DFT results

r²SCAN gives the K2NaO4Sb (100) surface (I-4, tetragonal) (15.3 Å thin film) an E_vac − E_VBM of 6.32 eV.
HSEsol predicts that the Ag2GeS4Sr (110) surface (Pmn2_1, orthorhombic) (10.6 Å thin film) has an E_vac − E_VBM of 5.72 eV.
r²SCAN predicts that the ullmannite-type BiIrTe (001) surface (16.3 Å thin film) has an E_vac − E_VBM of 4.79 eV.
HSEsol gives a slab model of the (010) surface of Cd4S5Zn (slab thickness ca. 10 Å, Miller indices {110} referred to the underlying cubic lattice) an E_vac − E_VBM of 6.60 eV.
PBEsol gives a slab model of the (10-10) surface of Be3N2 (thickness ≈ 7 Å, Mg substituted for the outermost Be) an E_vac − E_VBM of 3.35 eV.
GAM gives the Pb3S2Se (010) surface (C2/c, monoclinic) (19.0 Å thin film) an E_vac − E_VBM of 4.29 eV.
r²SCAN predicts that the As2In5N2P (100) surface (Imm2, orthorhombic) (5.9 Å thin film) has an E_vac − E_VBM of 5.05 eV.
r²SCAN gives the (100) surface of AuAsO4 (I-4) (15.1 Å film) an E_vac − E_VBM of 8.23 eV.